First-principles data

r2SCAN+rVV10 gives a free-standing (110) film of 5 cation layers cut from monoclinic (P21/c) ZrO2 (bare) (remark: not checked against measurements) a polar displacement of the cations relative to the anions in the film's middle (in-plane magnitude) of 0.022 Å and a polar displacement of the cations relative to the anions in the film's middle (out-of-plane magnitude) of 0.001 Å. rev-vdW-DF2 predicts that an adlayer of NH3 on Rh(111) (1.01 nm² cell) (remark: at best metastable in rev-vdW-DF2) has a mean adsorption energy per adsorbate (negative if bound) (7.9 per nm²) of -0.53 eV. transition-state theory on optB88-vdW//r2SCAN+rVV10 predicts that the reaction O-H* + GeCl4 → O-GeCl3* + HCl on amorphous SiO₂ surface bearing 4.1 OH groups per nm² (10 Pa gas pressure, 1.45 nm² cell) (remark: r2SCAN+rVV10 missed its lab check on sticking probabilities; a higher saddle may lie on the way; one patch of a glass that a learned potential made; the slab has a lower form) has a log10 of the reverse rate constant in s⁻¹ (250 °C) of 5.7 and a log10 of the reaction probability per collision (250 °C) of -7.8. PBE0-D3(BJ)//ωB97X-D3(BJ) gives the gas-phase bond fission of HfH₃Cl yielding HfH₂Cl + H (remark: not checked against measurements) a bond dissociation energy at 0 K of 3.21 eV.